Crystal; Symmetry; System; Method; Remark; Result
CaMgSe2; No. 123; (100) plane strained biaxially by -1%; r2SCAN meta-GGA; -; average volume per atom 23.2 Å³/atom
LiY2AuO2Te2; No. 115; uniaxial strain ∥ [100]: +1.6%; evGW0@r²SCAN; -; calculated Eg (direct) 2.238 eV
Cs2AlGaF8; No. 139; -; PET-MAD-S 1.6+D3(BJ) (machine-learned potential); -; average volume per atom 15.4 Å³/atom
Ba2MnO3; Immm; on the lattice of Sr2MnO3; HSE06 hybrid DFT; without LO-TO splitting; highest Γ-point phonon frequency 543 cm-1
InCu3O2; No. 3; -; MACE-MPA-0+D3(BJ) (machine-learned potential); doubtful: it relaxed to a cell whose proportions differ from the given one's by over 8%; lowest q = 0 optical phonon frequency ν_opt (minus sign if imaginary) 20.31 cm-1
Nb3VC2Si2; No. 6; -; SOGGA; -; electronic density of states near the Fermi level (within about 0.2 eV) 0.496 states/eV per atom
B20 RuGe; No. 198; uniaxial strain ∥ [110]: -1%; SevenNet-0 (machine-learned potential); -; lowest q = 0 optical phonon frequency ν_opt (minus sign if imaginary) 67.71 cm-1
Mg2Ge (dimagnesium germanide); No. 189; -; TASK; -; electronic density of states near the Fermi level (within about 0.2 eV) 0.086 states/eV per atom
BaGeTe2; R-3m; -; HSE06 hybrid DFT; -; electron band mass 0.21 mₑ
Li2MgHgBi2; No. 115; -; PET-OMAD-S (machine-learned potential); -; "G_Hill 17.49 GPa; Young's modulus E in the Hill approximation 45.05 GPa; elastic stiffness coefficient c11 61.84 GPa; elastic stiffness coefficient c12 19.26 GPa; elastic stiffness coefficient c13 26.28 GPa; elastic stiffness coefficient c33 51.85 GPa"
Ti4NiAl; No. 97; -; rMS-RPBEl; -; calculated Eg 0.00 eV
NbNiCo4; F-43m; -; GGA-PBEsol; -; magnetization M 0.64 μB per atom